Computed values

Formula & Space group & Case & Method & Result \\
\hline
Hf3Ti5Si8 & Pm & +1% biaxial strain in the (001) plane & GGA-PBE & first-shell Ti bond distance (max.) 2.822 Å; out-of-plane strain ε$_{⊥}$ for the (001) orientation -0.519 % \\
Fe$_{6}$PtPd$_{5}$ & P4/mmm & uniaxial strain ∥ [100]: -1.6% & GGA-PBE & volume 13.7 Å3/atom \\